Calculated properties

Formula; System; Method; Remark; Defect charge stable across the Ge bandgap [e]
interstitial H near the Ge(001)/Al₂O₃ interface; 4.6 Å into the amorphous Al2O3 from interface 1, the upper (001) face of Ge against Al2O3, bonded to 1 O at charge +1, bonded to 2 Al at charge -1; r2SCAN; "one site in one model; shallow levels aren't counted; includes a wider rearrangement of the stack"; 1